DFT results

Within DFT (LDA), InCuPd3 (space group C2/c) (remark: doubtful: it includes the strain energy of another functional's geometry) is found to have a ΔEf of -0.31 eV atom⁻¹.

Within DFT-r2SCAN, Pd2CaSiP (space group I4mm) is found to have a ΔEf of -0.91 eV atom⁻¹.

SrC2 (space group C2/m) was studied in RPA@r²SCAN, where its ΔEf equals -0.23 eV atom⁻¹. Measurements on SrC2 (tetragonal, I4/mmm) find a formation enthalpy of -84.5 kJ/mol (298 K).

Within OFR2, InMg2CaO (space group P4/mmm) (remark: doubtful: it includes the strain energy of another functional's geometry) is found to have a ΔEf of -1.13 eV atom⁻¹.

WCr5 (space group Cmmm) was studied in DFT-PBEsol, where its ΔEf equals 0.06 eV atom⁻¹.

Ni4Si (space group Cmmm) was studied in RPA@r²SCAN, where its ΔEf equals -0.09 eV atom⁻¹.

Within DFT-PBEsol, Pt2Pd2Fe3Co3 (space group Pmm2) (1 + 1 superlattice) is found to have a ΔEf of -0.01 eV atom⁻¹.

Al3Rh2Ir (space group P4/mmm) was studied in DFT-r2SCAN, where its ΔEf equals -1.13 eV atom⁻¹.